Q: What does RPBE//r2SCAN+rVV10 give for the etch step (*O)3Si(CH3) + HF(g) + H2O(g) → (*O)2SiF(CH3) + *OH + H2O(g) (HF breaking the Si-O back bond, with H2O as the proton's relay) on a-SiO2 with 4.1 Si-CH3 groups/nm² (at the Si that starts bonded to O at 1.61, O at 1.64, O at 1.66 and C at 1.84 Å, whose 1.66 Å bond breaks, 1.45 nm² cell) (remark: not checked against measurements; one patch of a glass that a learned potential made; one site of one small amorphous model)?
A: The co-adsorption energy of the two reactant molecules (negative if bound) is -0.43 eV and the E(separated products) − E(separated reactants) at the best site found is -1.70 eV.